Computed values

crystal  space group  case  functional  result
Ba₂GeTe₂Se₂  P2₁/m  -  DFT (r2SCAN)  ΔH_f -1.4 eV atom⁻¹
Sc₁₀Ge₃Te₃  P-62m  -  r2SCAN+rVV10  Wulff shape elongation 1; flatness of the Wulff construction 1.12; percentage area of the main crystallographic form in the equilibrium habit 44 %; surface energy weighted by Wulff facet area fractions 1.166 J m-2; nanoparticle formation energy (size 5 nm) -0.755 eV atom⁻¹; equilibrium morphology sphericity 0.94
(10-1)-oriented ScTi₄N₆ surface  C2/m  -  DFT (r2SCAN)  vacuum work function 3.3 eV
RbCu₃S₂  P-3m1  -  r2SCAN+rVV10  shear modulus G 12 GPa; Young's modulus of elasticity 31 GPa
AgPS  Pnma  -  DFT (r2SCAN)  magnetization M 0.0 Bohr magnetons per atom
Y₃Co₃Si₇  Amm2  -  DFT (r2SCAN)  magnetization M 0.0 Bohr magnetons per atom
Ba2PrSbO6  R-3  -  DFT (r2SCAN)  cell volume per atom 16 Å^3/atom
alpha-SnS  Pnma  -  r2SCAN+rVV10  exfoliation energy per unit area 31.4 meV/Å²
TaAl₇  Fm-3m  H at an interstitial site  DFT (r2SCAN)  binding energy of a single interstitial H atom -0.61 eV; change in cell volume induced by one extra hydrogen atom 3.7 Å3; M_tot(host cell + one H atom) − M_tot(host cell) 0.00 μ_B
Hf₂IrN₂  I4/mmm  -  DFT (r2SCAN)  ΔH_f -1.6 eV atom⁻¹
DyGaAl  P-6m2  -  DFT (r2SCAN)  shear modulus G 60 GPa; Young's modulus of elasticity 143 GPa
Ag₂HgSiTe₄  I-42m  gap: HSE06, wavelength: 589, thickness: 500  r2SCAN with independent particles and HSE06's gap  spread in the absorption edge across light polarizations 0.20 eV; α at λ = 589 nm 17.92 per μm; theoretical maximum solar cell efficiency for a film 500 nm thick 24.4 %; ε_∞ (IPA) 10.24
ZnAl₄As₄Se  R3m  -  hybrid DFT (HSE06)  computed electronic band gap 2.1 eV
barite-type PbSO₄  -  -  hybrid DFT (HSE06)  computed direct gap E_g^dir 5.90 eV
(101)-oriented ordered Hg₀.₅Cd₀.₅S surface  I-42d  -  r2SCAN+rVV10  specific surface energy 0.6 J m-2
Ca₂SnO₄  Pbam  -  r2SCAN+rVV10  conduction-band effective mass 0.39 m_e